1. As_Si substitutional defect at the (112) symmetric [1-10]-tilt grain boundary in C11b MoSi2, substituting for Si on the boundary plane, one solute atom per 0.82 nm²: DFT (r2SCAN) (remark: not checked against measurements; the solute relaxes over 1 Å off that site) segregation energy from a substitutional site in bulk MoSi2 (negative if bound) -0.67 eV